Within harmonic transition-state theory on rev-vdW-DF2, the elementary step SiH₃N(C(CH₃)(NCH(CH₃)₂))(CH(CH₃)₂)* → SiH₃* + iPr-AMD* over Cu(111) (iPr-amd: N,N'-diisopropylacetamidinate) (remark: this method missed its lab check on barriers) is found to have a log10 of the reverse reaction rate per site in s⁻¹ at unit coverages and 300 °C of 6.0 and a log10 of the reactive sticking probability at 300 °C of -3.1.